Computed values

crystal, symmetry, theory, result
vanadium oxide (VO2), "I41/amd, #141", AM05, total magnetic moment per atom 0.33 μB/atom
lead tin selenide (Pb3SnSe4), "I4/mmm, #139", PET-OMat-S (machine-learned potential), enthalpy of formation -0.53 eV per atom